DFT results

monoclinic Cu4 Ge1 Pb1 S4 Se2 (Cm) by HSE06 hybrid DFT (remark: doubtful: it includes the strain energy of another functional's geometry) -> energy of mixing from Cu2GeS2Se and Cu2PbS2Se in the Imm2 structure -5.111 meV/atom